Computed values

(112)-oriented LaNiGa₃ surface [I4mm]; RPBE; RPBE-calculated hydrogen adsorption energy ΔE_H*: -0.27 eV; RPBE-calculated adsorption energy E_ads for OH: -0.76 eV; H adsorption energy minus OH adsorption energy (RPBE): 0.50 eV
SnGeSi₂As₄ [C2/m]; r2SCAN+rVV10; V/N: 25 Å^3/atom
GeF4 [Cmce]; DFT (r2SCAN); G: 19 GPa; E-modulus: 47 GPa
Bi8Al2CrSi9O36 [Pm]; DFT (r2SCAN); E_f: -2.3 eV/atom